Simulation summary

Mn₂VGe in Fm3̄m was studied in r2SCAN, where its site-averaged Mn spin moment (incl. induced contributions) equals 3.48 μ_B and its site-averaged V spin moment (incl. induced contributions) equals 2.05 μ_B.
Eu(SCN)₂ in C2/c was studied in r2SCAN+U, where its site-averaged Eu spin moment (incl. induced contributions) equals 6.99 μ_B.
CrSbTe in P2₁3 was studied in r2SCAN, where its site-averaged Cr spin moment (incl. induced contributions) equals 3 μ_B.
Within r2SCAN+U, AgMnF₄ in I4₁md is found to have a site-averaged Mn spin moment (incl. induced contributions) of 4 μ_B.
PbGd₂Br₂ in P3̄m1 was studied in r2SCAN+rVV10, where its site-averaged Gd spin moment (incl. induced contributions) equals 7 μ_B.
Within r2SCAN+U+rVV10, TlMnInCl₄ in P2₁/m is found to have a site-averaged Mn spin moment (incl. induced contributions) of 5 μ_B.
wilhelmkleinite (ZnFe₂(AsO₄)₂(OH)₂) was studied in r2SCAN+U, where its site-averaged Fe spin moment (incl. induced contributions) equals 5 μ_B.
Ca6Cr2N6H in R-3 was studied in r2SCAN, where its site-averaged Cr spin moment (incl. induced contributions) equals 1.03 μ_B.
Cu₂Mn₃O₈ in C2/m was studied in r2SCAN, where its site-averaged Cu spin moment (incl. induced contributions) equals 0.90 μ_B.
CoMo₂S₄ in C2/c was studied in r2SCAN, where its site-averaged Co spin moment (incl. induced contributions) equals 2.68 μ_B.
Cs₂Cu₂NiF₆ in C2/m was studied in r2SCAN+U, where its site-averaged Ni spin moment (incl. induced contributions) equals 2 μ_B.
Within r2SCAN+U, AcFe2RhO6(O2) in P2/m is found to have a site-averaged Fe spin moment (incl. induced contributions) of 4 μ_B.
EuIn₂Se₂S₂ in Cccm was studied in r2SCAN+U, where its site-averaged Eu spin moment (incl. induced contributions) equals 6.98 μ_B.
ScCo₂NiB in P4/mmm was studied in r2SCAN, where its site-averaged Co spin moment (incl. induced contributions) equals 0.90 μ_B.
Within r2SCAN, hexagonal YFeO₃ in P6₃/mmc is found to have a site-averaged Fe spin moment (incl. induced contributions) of 4.73 μ_B.
Within r2SCAN, C₁₄H₁₄MnN₁₀ in P2₁/c is found to have a site-averaged Mn spin moment (incl. induced contributions) of 4.95 μ_B.
Within r2SCAN+U, MnTi₂NbO₈ in Cmmm is found to have a site-averaged Mn spin moment (incl. induced contributions) of 4 μ_B.
Within r2SCAN, K₃Sr(BO₃)₂ in P3̄m1 is found to have a site-averaged O spin moment (incl. induced contributions) of 0.17 μ_B.
NaMnVCl6 in P-31c was studied in r2SCAN+U, where its site-averaged Mn spin moment (incl. induced contributions) equals 5 μ_B and its site-averaged V spin moment (incl. induced contributions) equals 2 μ_B.
Within r2SCAN, CrThSe3 in Pnma is found to have a site-averaged Cr spin moment (incl. induced contributions) of 4 μ_B.
YFeIrO₆ in P3̄1c was studied in r2SCAN, where its site-averaged Fe spin moment (incl. induced contributions) equals 4.6 μ_B and its site-averaged Ir spin moment (incl. induced contributions) equals 2.6 μ_B.
Ti₂VO₆ in P4₂/mnm was studied in r2SCAN+U, where its site-averaged V spin moment (incl. induced contributions) equals 1 μ_B.
Within r2SCAN, K2CrH5 in P4/mmm is found to have a site-averaged Cr spin moment (incl. induced contributions) of 3.03 μ_B.
Within r2SCAN+U, EuB₂S₄ in P2₁/c is found to have a site-averaged Eu spin moment (incl. induced contributions) of 6.99 μ_B.